Within r²SCAN, BaSrGa4O8 (Imm2) (remark: signs depend on the cell's orientation) is found to have an ionic Pockels tensor component r42^ion of -0.78 pm/V, an ionic Pockels tensor component r13^ion of -0.94 pm/V, an ionic Pockels tensor component r33^ion of 0.42 pm/V, an ionic Pockels tensor component r51^ion of -0.84 pm/V and an ionic Pockels tensor component r23^ion of -0.37 pm/V.

indium nitrate (Cc) was studied in r²SCAN (remark: signs depend on the cell's orientation), where its ionic Pockels tensor component r33^ion equals 1.97 pm/V, its ionic Pockels tensor component r42^ion equals 0.68 pm/V, its ionic Pockels tensor component r23^ion equals 0.65 pm/V, its ionic Pockels tensor component r11^ion equals 1.38 pm/V, its ionic Pockels tensor component r62^ion equals 0.01 pm/V and its ionic Pockels tensor component r21^ion equals -0.13 pm/V.

YBiV2O8 (I-4m2) was studied in r²SCAN (remark: signs depend on the cell's orientation), where its ionic Pockels tensor component r13^ion equals 5.44 pm/V and its ionic Pockels tensor component r51^ion equals 1.30 pm/V.

Within r²SCAN, Ag3Cu3P2S8 (P1) (remark: signs depend on the cell's orientation) is found to have an ionic Pockels tensor component r11^ion of -0.79 pm/V, an ionic Pockels tensor component r21^ion of 0.93 pm/V, an ionic Pockels tensor component r62^ion of 0.64 pm/V, an ionic Pockels tensor component r31^ion of 0.69 pm/V, an ionic Pockels tensor component r53^ion of 0.61 pm/V and an ionic Pockels tensor component r51^ion of -0.02 pm/V.

Within r²SCAN, AgAlSiS4 (I-4) (remark: signs depend on the cell's orientation) is found to have an ionic Pockels tensor component r41^ion of 1.33 pm/V, an ionic Pockels tensor component r63^ion of 0.73 pm/V, an ionic Pockels tensor component r13^ion of 0.39 pm/V and an ionic Pockels tensor component r51^ion of 0.65 pm/V.

Zr2(AsO4)2(SO4) (Cc) was studied in r²SCAN (remark: signs depend on the cell's orientation), where its ionic Pockels tensor component r11^ion equals 0.71 pm/V, its ionic Pockels tensor component r31^ion equals 0.67 pm/V, its ionic Pockels tensor component r53^ion equals 0.65 pm/V, its ionic Pockels tensor component r13^ion equals -0.80 pm/V, its ionic Pockels tensor component r62^ion equals 0.56 pm/V and its ionic Pockels tensor component r42^ion equals 0.49 pm/V.

MgAlON (Pca2_1) was studied in r²SCAN (remark: signs depend on the cell's orientation), where its ionic Pockels tensor component r33^ion equals -1.74 pm/V, its ionic Pockels tensor component r23^ion equals 0.84 pm/V, its ionic Pockels tensor component r13^ion equals 0.92 pm/V, its ionic Pockels tensor component r42^ion equals 0.64 pm/V and its ionic Pockels tensor component r51^ion equals 0.66 pm/V.

Ba2LaInO5 (Cmc21) was studied in r²SCAN (remark: signs depend on the cell's orientation), where its ionic Pockels tensor component r42^ion equals -0.85 pm/V, its ionic Pockels tensor component r13^ion equals 0.47 pm/V, its ionic Pockels tensor component r51^ion equals 0.35 pm/V, its ionic Pockels tensor component r23^ion equals -0.11 pm/V and its ionic Pockels tensor component r33^ion equals -0.16 pm/V.

Within r²SCAN and r²SCAN+rVV10, Ba2YInS5 (Cmc2_1) (remark: signs depend on the cell's orientation) is found to have an ionic Pockels tensor component r13^ion of 0.43 pm/V, an ionic Pockels tensor component r51^ion of 0.35 pm/V, an ionic Pockels tensor component r23^ion of -0.63 pm/V, an ionic Pockels tensor component r42^ion of -0.45 pm/V and an ionic Pockels tensor component r33^ion of 0.05 pm/V.

Within r²SCAN, Zn4Si2O7(OH)2·H2O (Imm2) (remark: signs depend on the cell's orientation) is found to have an ionic Pockels tensor component r13^ion of -0.75 pm/V, an ionic Pockels tensor component r33^ion of -0.29 pm/V, an ionic Pockels tensor component r42^ion of 0.40 pm/V, an ionic Pockels tensor component r51^ion of -0.46 pm/V and an ionic Pockels tensor component r23^ion of -0.08 pm/V.

BaCa3Si10O6N12 (P1) was studied in r²SCAN (remark: signs depend on the cell's orientation), where its ionic Pockels tensor component r31^ion equals 0.47 pm/V, its ionic Pockels tensor component r53^ion equals 0.28 pm/V, its ionic Pockels tensor component r52^ion equals 0.32 pm/V, its ionic Pockels tensor component r51^ion equals -0.34 pm/V, its ionic Pockels tensor component r33^ion equals -0.16 pm/V and its ionic Pockels tensor component r63^ion equals 0.17 pm/V.

Within r²SCAN and r²SCAN+rVV10, InAlS3 (Cmc2_1) (remark: signs depend on the cell's orientation) is found to have an ionic Pockels tensor component r33^ion of -1.39 pm/V, an ionic Pockels tensor component r23^ion of 0.65 pm/V, an ionic Pockels tensor component r51^ion of 0.24 pm/V, an ionic Pockels tensor component r13^ion of -0.59 pm/V and an ionic Pockels tensor component r42^ion of 0.14 pm/V.